crystal; symmetry; system; method; remark; result
monoclinic HfO2; -; fluorine interstitial next to a sulfur substitutional on oxygen; HSE06; S_O–F_i can rearrange into a lower defect; "(2+/+) thermodynamic transition level above the valence band edge 1.76 eV; (2+/+) thermodynamic transition level below the conduction band edge 3.92 eV; (+/-) thermodynamic transition level above the valence band edge 2.74 eV; (+/-) thermodynamic transition level below the conduction band edge 2.95 eV"
Bi4V2O11; Cm; hydrogen interstitial; DD-RSH-CAM; "further charges may be stable; The perfect crystal gains by a distortion that a defect or a carrier set off in another calculation, so it is probably unstable at 0 K, and these numbers are for the undistorted form"; "(+/0) thermodynamic transition level above the valence band edge 2.24 eV; (+/0) thermodynamic transition level below the conduction band edge 2.19 eV"
zinc-blende GaSb; -; interstitial gallium; r²SCAN+rVV10 with HSE06 band edges; -; "(+/0) thermodynamic transition level above the valence band edge 0.87 eV; (+/0) thermodynamic transition level below the conduction band edge 0.00 eV"
Sc2S3; C2/m; interstitial sulfur; DD-RSH-CAM; further charges may be stable; "(2+/0) thermodynamic transition level above the valence band edge 0.44 eV; (2+/0) thermodynamic transition level below the conduction band edge 1.85 eV"
Hf3GeO8; P-43m; chromium substitutional on hafnium; HSE06; -; "(-/2-) thermodynamic transition level above the valence band edge 4.12 eV; (-/2-) thermodynamic transition level below the conduction band edge 1.98 eV; (2-/4-) thermodynamic transition level above the valence band edge 5.57 eV; (2-/4-) thermodynamic transition level below the conduction band edge 0.54 eV"
InGa7O12; P-1; magnesium substitutional on indium; r²SCAN with HSE06 band edges; further charges may be stable; "(0/-) thermodynamic transition level above the valence band edge 1.36 eV; (0/-) thermodynamic transition level below the conduction band edge 2.57 eV"
Li2ScIO6; R3; chromium substitutional on scandium; DD-RSH-CAM; -; "(3+/2+) thermodynamic transition level above the valence band edge 0.06 eV; (3+/2+) thermodynamic transition level below the conduction band edge 6.46 eV; (2+/+) thermodynamic transition level above the valence band edge 1.04 eV; (2+/+) thermodynamic transition level below the conduction band edge 5.48 eV; (+/0) thermodynamic transition level above the valence band edge 1.17 eV; (+/0) thermodynamic transition level below the conduction band edge 5.35 eV"
berlinite-type GaPO4; -; chlorine substitutional on oxygen, 6c (0.13, 0.73, 0.8); r²SCAN with HSE06 band edges; -; "(+/-) thermodynamic transition level above the valence band edge 4.83 eV; (+/-) thermodynamic transition level below the conduction band edge 1.85 eV"